First-principles data

We ran SevenNet-0 (machine-learned potential) on the (110) surface of Y2CuGa (Fm-3m) (4.9 Å film) and found that its γ<sub>surf</sub> is 0.75 J m-2.

We ran PBEsol on the (101) surface of Mg4ZnIn5 (P4/mmm) (12.6 Å film) and found that its γ<sub>surf</sub> is 0.67 J m-2.

We ran r2SCAN+SOC on a (0001) slab of RhPt<sub>2</sub>Ga<sub>2</sub> (#164) (thickness t = 10.4 Å) and found that its γ<sub>surf</sub> is 1.44 J m-2.

When a (001) slab of NaRuPb<sub>2</sub>O<sub>6</sub> (#14) (thickness t = 12.1 Å) is calculated with r2SCAN, the γ<sub>surf</sub> is 0.65 J m-2.

We ran HSE12s on a (100) slab of ordered Rb<sub>0.5</sub>Li<sub>0.5</sub>Cl (#129) (thickness t = 11.8 Å) (remark: doubtful: it includes the strain energy of another functional's geometry) and found that its γ<sub>surf</sub> is 0.19 J m-2.

We ran HSE06 on a (010) slab of Ti<sub>4</sub>In (#71) (thickness t = 5.8 Å) (remark: doubtful: it includes the strain energy of another functional's geometry) and found that its γ<sub>surf</sub> is 1.97 J m-2.

We ran HSE06 on a (010) slab of ZrNb<sub>2</sub>C<sub>3</sub> (#71) (thickness t = 9.0 Å) (remark: doubtful: it includes the strain energy of another functional's geometry) and found that its γ<sub>surf</sub> is 1.52 J m-2.

We ran WC on a (110) slab of Ti<sub>2</sub>Mo<sub>2</sub>Ru (#139) (thickness t = 4.4 Å) (remark: doubtful: it includes the strain energy of another functional's geometry) and found that its γ<sub>surf</sub> is 2.83 J m-2.

We ran r2SCAN on a (010) slab of NbW<sub>4</sub>Mo (#38) (thickness t = 4.7 Å) and found that its γ<sub>surf</sub> is 3.73 J m-2.

We ran BEEF-vdW on a (11-20) slab of CoNi (#187) (thickness t = 6.1 Å) (remark: doubtful: it includes the strain energy of another functional's geometry) and found that its γ<sub>surf</sub> is 2.46 J m-2.

We ran vdW-DF2 on a (101) slab of ordered Li<sub>2</sub>S<sub>0.5</sub>Se<sub>0.5</sub> (#123) (thickness t = 16.7 Å) (remark: doubtful: it includes the strain energy of another functional's geometry) and found that its γ<sub>surf</sub> is 0.36 J m-2.

When the (11-20) surface of Ge5Si4C (R3m) (3.8 Å film) is calculated with LDA (remark: doubtful: it includes the strain energy of another functional's geometry), the γ<sub>surf</sub> is 0.84 J m-2.

We ran r2SCAN on a (10-10) slab of Hf<sub>6</sub>CuAs<sub>2</sub> (#189) (thickness t = 19.0 Å) and found that its γ<sub>surf</sub> is 1.82 J m-2.

When the (001) surface of Ba2SnTe3 (C2/c) (18.1 Å film) is calculated with PBEsol, the γ<sub>surf</sub> is 0.34 J m-2.

When a (100) slab of CaPdPtGe<sub>2</sub> (#129) (thickness t = 8.6 Å) is calculated with r2SCAN, the γ<sub>surf</sub> is 1.02 J m-2.

We ran MACE-MPA-0 (machine-learned potential) on a (100) slab of PbFCl-type TbOCl (thickness t = 5.8 Å) and found that its γ<sub>surf</sub> is 0.81 J m-2.